First-principles data

According to rev-vdW-DF2, CaSrSb4O8 (Cm, #8) has an onset energy of strong light absorption (abs. coeff. 10/μm) of 3.142 eV, a power reflection coefficient at 589 nm of 16.87 %, a real refractive index (589 nm) of 2.394, a k at 589 nm of 0.000, a real refractive index (193 nm) of 1.882 and a k at 193 nm of 1.080.

At the DFT-PBEsol level, SnRhTiLi (F-43m, #216) shows a calculated E_gap of 1.04 eV.